Formula & Space group & Method & Maximum phonon frequency at Γ (simulation cell) [1/cm] & ΔE$_{mix}$ vs. I$\bar{4}$ Zn$_2$GeSiAs$_4$ and I$\bar{4}$ Zn$_2$GeSiSb$_4$ [meV per atom] \\
\hline
Zn2GeSiSb2As2 & C2 & r²SCAN & 358.0 & 33.83 \\